crystal & space group & system & method & remark & result \\
\hline
trigonal AlBN2 (11-20) & P3m1, no. 156 & t_film = 5.7 Å & vdW-DF-cx & - & conduction band minimum below the vacuum level 2.96 eV \\
Pt2CuAl6 & I4/mmm & - & DFT-r2SCAN & - & volume 16.7 A^3/atom \\
Y2Sc2InN5 & C2/m & neutral Y-on-Sc antisite, 30-atom cell, from the pure elements & PET-OMat-S (machine-learned potential) & - & defect formation enthalpy ΔH_f 0.37 eV \\
trigonal WMoSeTe3 & P3m1, no. 156 & V_Te⁰ center (site 1 of 3), 24-atom supercell, referenced to the pure elements & PET-OMat-S (machine-learned potential) & doubtful: it includes the strain energy of another functional's geometry & defect formation enthalpy ΔH_f 2.39 eV \\
rhombohedral GaAl4As3Sb2 & R3m, no. 160 & - & rSCAN & - & calculated bandgap energy 0.40 eV \\
trigonal Mn3PtNi2Sb3 & P3m1, no. 156 & O_i⁰ center, 36-atom supercell, referenced to the pure elements & r2SCAN+rVV10 & doubtful: it includes the strain energy of another functional's geometry & defect formation enthalpy ΔH_f 0.21 eV \\
trigonal Zr3CN2 & P-3m1, no. 164 & C_N⁰ center, 24-atom supercell, referenced to the pure elements & SevenNet-0 (machine-learned potential) & - & defect formation enthalpy ΔH_f 1.50 eV \\
orthorhombic SnSi2Ge3 & Pmn21, no. 31 & - & PET-OMAD-S (machine-learned potential) & - & Debye temperature (elastic) 320.6 K \\